With transition-state theory on optB88-vdW//r2SCAN+rVV10, we obtain for the reaction C7H18NSi* → CH2* + C6H16NSi* at a full inhibitor layer of (diethylamino)trimethylsilane (bound by SiMe3(NEt2) → SiC7H18N* + ½ H2; 1.9 per nm²) on clean ruthenium (0001) surface (1.57 nm² cell) (remark: r2SCAN+rVV10 missed its lab check on layers' densities and losses; with estimated vibrations) an activation energy of the forward reaction from the local Arrhenius slope at 250 °C of 0.33 eV, a log10 of the forward rate constant in s⁻¹ at 250 °C of 9.7 and a log10 of the forward turnover frequency in s⁻¹ at 250 °C, neglecting the reverse reaction of 9.7.

Calculations on the reaction Ru(cymene)(chd) → Ru(chd)* + cymene* (Ru(cymene)(chd) = (1,3-cyclohexadiene)(p-cymene)ruthenium) at a full inhibitor layer of acetic acid (bound by AcOH → C2H3O2* + ½ H2; 5.6 per nm²), less one molecule per cell, on bare TiN(100) (1.78 nm² cell, gas at 10 Pa) with transition-state theory on optB88-vdW//r2SCAN+rVV10 (remark: not checked against measurements; from a constrained structure, not a true saddle; with estimated vibrations) yield a log10 of the surface reaction rate constant relative to the adsorbed state, k in s⁻¹, T = 250 °C of -35.6.

With r2SCAN+rVV10, we obtain for the reaction BuSH → SH* + C4H9* (BuSH = butanethiol) on bare TaN(100) (cubic, distorted) (1.54 nm² cell) (remark: not checked against measurements; a structure isn't fully relaxed; the ideal slab's distortion is peculiar to this cell) a reaction energy with the products still adsorbed and the surface annealed, referenced to the separated reactants of -3.07 eV.

Calculations on the reaction Ru(tmm)(CO)3 → Ru(tmm)(CO)2* + CO* (Ru(tmm)(CO)3 = tricarbonyl(trimethylenemethane)ruthenium) at a full inhibitor layer of butanal (bound by butanal → C4H7O* + ½ H2; 6.1 per nm²) on clean cobalt (0001) surface (1.47 nm² cell) with rev-vdW-DF2//r2SCAN+rVV10 (remark: not checked against measurements; from a constrained structure, not a true saddle; the inhibitors move aside, over an unknown barrier) yield a transition-state level, with the zero of energy at the separated reactants of 5.84 eV, an ETS − EIS, with the adsorbed state as initial state (IS) of 6.16 eV and a change in transition-state energy on inhibition, inhibited minus uninhibited, most favourable site on each surface of 8.24 eV.